First-principles data

GaAl3N4 (Pm) by DFT-PBEsol -> ΔH_f -1.29 eV/atom
ScAlO3 (R32) by DFT-PBE -> ΔH_f -3.17 eV/atom
AgCuAs2S2 (Pmn21) by PET-OMat-S (machine-learned potential) -> ΔH_f -0.12 eV/atom
SnGe7Se5Te3 (Pm, monoclinic) by DFT (LDA) (remark: doubtful: it includes the strain energy of another functional's geometry) -> ΔH_f -0.14 eV/atom
SrCsBr3 (Cm, monoclinic) by LAK -> ΔH_f -2.41 eV/atom
SnAlLi2Sr2 (P63mc, hexagonal) by LAK (remark: doubtful: it includes the strain energy of another functional's geometry) -> ΔH_f -0.28 eV/atom
In6AsP2Sb3 (P31m, trigonal) by DFT-r2SCAN -> ΔH_f -0.25 eV/atom
Zn3SeTe2 (P3m1, trigonal) by DFT-PBEsol -> ΔH_f -0.47 eV/atom
ordered Hf0.5Zr0.5O2 (P21/c, monoclinic) by SevenNet-0 (machine-learned potential) -> ΔH_f -3.45 eV/atom
Ni2Ti2GeSi (Pmn21, orthorhombic) by DFT-PBE -> ΔH_f -0.75 eV/atom
GaAlIn2As3Sb (Pm, monoclinic) by DFT (LDA) -> ΔH_f -0.21 eV/atom
Al6As4BiSb (C222, orthorhombic) by PBE+D3(BJ) (remark: doubtful: it includes the strain energy of another functional's geometry) -> ΔH_f -0.23 eV/atom